First-principles data

Ta segregant at the Σ11 (113)[1-10] STGB in fcc Ir, 0.86 nm² per solute atom by DFT-PBEsol (remark: only its sign in r2SCAN was checked against measurements) → Δ(2γ_int) per solute atom in the Rice-Wang model, solute at its most stable site on either fracture surface (negative = embrittling) 0.06 eV
interstitial boron at the Σ3 (112)[1-10] symmetric tilt GB in RhAl (CsCl structure type), 0.87 nm² per solute atom by DFT-PBEsol (remark: not checked against measurements) → Δ(2γ_int) per solute atom in the Rice-Wang model, solute at its most stable site on either fracture surface (negative = embrittling) -1.56 eV